{"compound": "PbZnSSe", "space_group": "P3m1", "method": "PBE", "calculated smallest direct gap [eV]": 1.712}
{"compound": "WSe2", "system": "sheet", "method": "PBE", "remark": "without LO-TO splitting", "highest zone-center phonon frequency [cm-1]": 300}
{"compound": "ordered InGa0.5Al0.5O3", "space_group": "Cm", "system": "-0.8% [010] uniaxial strain", "method": "PBE", "calculated smallest direct gap [eV]": 1.766}
{"compound": "monoclinic NaOH", "system": "(001) biaxial strain, ε = -2%", "method": "PBE+D4", "mean electronic relative permittivity": 2.395, "long-wavelength refractive index (mean over directions)": 1.548, "experiment": "unstrained NaOH (orthorhombic, Cmcm): refractive index 1.457 (at 589 nm, least principal value)"}
{"compound": "Rb2TeCl6", "space_group": "Fm-3m", "system": "under 1 GPa pressure", "method": "PBEsol", "lattice constant a [Å]": 9.977, "density [g/cm³]": 3.420, "mean distance to the nearest neighbour [Å]": 2.747, "mean distance from the Rb site to its 12 nearest neighbours [Å]": 3.527, "experiment": "Rb2TeCl6 (K2PtCl6 type (J1_1), Fm-3m) at ambient pressure: a = 10.25 Å; Rb2TeCl6 (K2PtCl6 type, Fm-3m) at ambient pressure: density 3.15 g/cm³ (298 K, pycnometry)"}
{"compound": "ScInAlN3", "space_group": "Imm2", "system": "-1% [001] uniaxial strain", "method": "PBE", "energy relative to the unstrained cell [meV/atom]": 1.161, "uniaxial stress, positive in tension [GPa]": -3.388}
{"compound": "W3MoO12", "space_group": "P4", "system": "-1.2% biaxial strain in the (100) plane", "method": "AM05", "mean electron effective mass [m_e]": 0.22}
{"compound": "Sn3Ge3N8", "space_group": "Pm", "system": "+3% biaxial strain in the (001) plane", "method": "PBE", "calculated band gap [eV]": 0.67}